Computed values

Formula & Symmetry & Method & Lowest zone-center optical phonon frequency (negative if imaginary) [cm^-1] \\
\hline
Al$_4$N$_3$P & P3m1 & DFT-PBEsol & 98.44 \\